Computed values

At the DFT (PBEsol) level, wurtzite AlN co-doped with Zn (25% of cation sites) and W (8.33% of cation sites) (stress-free, one quasi-random Al32Zn12W4N48 cell, lowest unconstrained path found for polarization reversal in 48 formula units) (remark: not checked against measurements) shows an energy barrier for polarization reversal of 84.5 meV per formula unit.

At the DFT (PBEsol) level, RhTaSi (#62) (r2SCAN structure, axes b < a < c) shows a ballistic conductance per unit area across the (111) plane of 0.162 ×10¹⁵ S/m².

At the DFT (PBEsol) level, the (10-15) twin boundary in WC-type WC (remark: not checked against measurements; a lower structure may exist) shows a σGB (grain boundary energy) of 3.440 J/m2.

At the DD-PBE0 on HSE06 geometries level, an oxygen interstitial in ZnGaInO4 (#10) (Ga and Zn ordered in rows, charge +1, spin 1/2, about Cs symmetry) (remark: the state is in doubt) shows a total net spin on gallium atoms of 0.00 electrons, a total net spin on indium atoms of 0.01 electrons, a total net spin on oxygen atoms of 0.99 electrons and a total net spin on zinc atoms of 0.00 electrons.

At the DFT (PBEsol) level, the band of the C-H stretch of CH3 bonded to N (the highest in wavenumber of 3 such; one mode per cell) at the reacting site after the step SiMe3(NMe2) → SiMe3* + NMe2* on bare m-HfO2(-111) (1.3 nm² cell) (remark: such values missed their lab check in r2SCAN+rVV10; the product may have lower forms) shows a harmonic wavenumber of 3068 cm-1.

According to B3LYP-D4/C-PCM with no outer waters, aqueous [Sb(NO3)(OH)2(H2O)2] (distorted square pyramidal, singlet, ligand bound by 1 O; ligand, in any protonation state: nitrate) has a highest vibrational wavenumber in the harmonic approximation of 3844 cm-1.

According to RPBE on r²SCAN+rVV10 geometries, single indium adatom on suspended monolayer ZrS2 (1T polytype) without defects (remark: the same calculation in r2SCAN+rVV10 missed its lab check) has a binding strength at the deepest site, measured from the isolated atom (positive if bound) of 1.99 eV.

At the rev-vdW-DF2 level, Zn(N(CH3)2)(C2H5) adsorbed on W(110) (remark: this method missed its lab check; some starts fell apart, so it may be short-lived) shows an adsorption energy E_ads (negative = bound) of -2.78 eV and a formation energy relative to Zn(s), CH4(g), NH3(g) and H2(g) of 1.70 eV.

According to LAK on r²SCAN geometries, c-Ge (Fd-3m) at a substitutional Sb doping level of 3.4×10²⁰ cm⁻³ (atomic fraction 0.781%) (periodic array of neutral dopants, at the undoped r2SCAN lattice, no spin-orbit coupling, conduction band edge taken at L) (remark: the same calculation in HSE06 missed its lab check) has a calculated doped-minus-undoped band gap difference using the host-like band edges of -0.008 eV.

At the LAK + Landauer transport level, interstitial O at the asymmetric 53° grain boundary (12 -10 -2 3)/(-4 -6 10 13) in hcp Ru (site ranked 3 of 161 from the most stable by a learned potential, 0.77 solute atoms per nm²) (remark: the same calculation in r2SCAN missed its lab check on pure metals' clean boundaries) shows a solute-induced increase in specific grain boundary resistance of 0.009 fΩ m², a resistance–area product (RA) of 0.804 fΩ m², a mean R for electrons entering the boundary from the (12 -10 -2 3) grain of 52.5 %, a mean R for electrons entering the boundary from the (-4 -6 10 13) grain of 59.7 % and an area-normalized Landauer conductance of 0.6973 ×10¹⁵ S/m².

According to DFT (PBEsol), Sr-substituted m-phase Hf0.5Zr0.5O2 (P21/c) with a Sr cation fraction of 3.12% and a compensating O-vacancy fraction of 1.56% (clamped to the polar phase's (001) plane at +2% biaxial strain, in its own lowest orientation, one quasi-random Zr16Hf15SrO63 cell) (remark: not checked against measurements) has a min(apc, bpc, cpc) of 5.141 Å, a bpc (apc ≤ bpc ≤ cpc) of 5.147 Å and a longest pseudocubic lattice constant of 5.358 Å.

At the HSE06 hybrid DFT level, titanium-site arsenic in cubic TiSrO3 (with the pure elements as reservoirs) (remark: a hybrid suits this metal reservoir poorly; not checked against measurements) shows a defect formation energy with EF halfway between the VBM and CBM of 5.54 eV, a preferred defect charge q with the electron chemical potential at mid-gap of 1 e and a defect formation energy of the +1 charge state for EF at the valence band edge of 3.88 eV.

At the DFT-LDA level, monoclinic (P21/c) ZrO2 with Ga on 6.25% of the cation sites, Sc on 6.25% of the cation sites and compensating vacancies on 3.12% of the O sites (stress-free, one quasi-random Zr28Ga2Sc2O62 cell) (remark: not checked against measurements; the polar phase is strongly distorted) shows an E − E_Pca2_1 of -33.7 meV per formula unit.

According to TASK, V_Ge near the interface of a pseudomorphic Si0.75Ge0.25 epilayer on Si(001) (3.4 Å into the Si0.75Ge0.25 from interface 1, at a site bonded to 2 Ge + 2 Si) (remark: one site in one model; shallow levels aren't counted; includes a wider rearrangement of the stack) has an equilibrium trap charge state with the Fermi level at Ev of Si0.75Ge0.25 of 0.00 e and a q (EF at Si0.75Ge0.25 CBM) of -2 e.

At the ωB97M-V/C-PCM//B3LYP-D4 level, HF attack on a GeCl(OH)2-OGeH3 cluster representing GeO2 with Ge–O bond rupture in aqueous medium (3 further explicit waters, etchant at 1 mol/L, associative path) (remark: this method missed its lab check) shows a ΔG of the reactant complex vs. separated reactants (25 °C) of 29.0 kJ/mol, a free energy of TS1 with respect to the isolated reactants at 25 °C (Ge–F formation with 2 H transfers) of 35.0 kJ/mol, a Gibbs free energy at 25 °C of adduct intermediate Int1 referenced to the infinitely separated reactants of 16.4 kJ/mol, a Gibbs energy ΔG of transition state 2 (transfer of hydrogen) relative to the infinitely separated reactants at 25 °C of 15.8 kJ/mol, a Gibbs energy ΔG of the 2nd intermediate (addition complex) relative to the infinitely separated reactants at 25 °C of 8.1 kJ/mol and a G_rel of the 3rd TS (Ge-O bond-breaking step, T = 25 °C, zero at isolated reactants) of 29.2 kJ/mol.

At the PBE0-D3(BJ)/SMD//B3LYP-D4 with 12 explicit outer waters level, the acid ionization of [Cr(C2H3N3)(H2O)5]³⁺ in water to H⁺ and the conjugate base [Cr(C2H3N3)(OH)(H2O)4]²⁺ (ligand, in any protonation state: 1,2,4-triazole) (remark: the same calculation in ωB97M-V/SMD missed its lab check; the method's mean absolute error on like measurements is 2.2 log units) shows a negative base-10 logarithm of the acid dissociation constant at 25 °C of 4.5.